Simulation summary

unsupported 8-cation-layer (101) slab cleaved from ferroelectric o-Hf0.5Zr0.5O2 (Pca21), polar axis along c, alternating Hf and Zr planes, 4 H2O adsorbed per 37 Å² surface cell on each side by r²SCAN on r²SCAN+rVV10 geometries (remark: not checked against measurements; includes the effect of the field from its faces' net charge; it may have no barrier to the lower form; only metastable) -> surface excess energy per unit area relative to the parent crystal and gaseous H2O at 0 K, averaged over both sides -0.350 J m⁻², energy measured from the monoclinic (P21/c) bulk and a reservoir of free H2O at 0 K -45.8 meV per cation
unsupported 8-cation-layer (101) slab cleaved from ferroelectric o-ZrO2 (Pca21), polar along c, unpassivated, lateral cell optimized, areas and face polarities as cut by LDA on r²SCAN+rVV10 geometries (remark: not checked against measurements; the film left that phase as it relaxed, and what it became depends on the search) -> surface excess energy per unit area relative to the parent crystal, averaged over both sides 1.875 J m⁻², ΔE vs. bulk monoclinic (P21/c) 582.4 meV per cation, difference in vacuum energy level, positively poled face minus negatively poled face -0.96 eV